[PBE0] AlGa₃P₄ (P4̄3m) (remark: doubtful: it includes the strain energy of another functional's geometry): energy relative to the composition-weighted average of AlP and GaP in their F4̄3m forms = 2.048 meV atom⁻¹
[MACE-MPA-0+D3(BJ) (machine-learned potential)] Al₃GaP₄ (P4̄3m): energy relative to the composition-weighted average of AlP and GaP in their F4̄3m forms = 3.748 meV atom⁻¹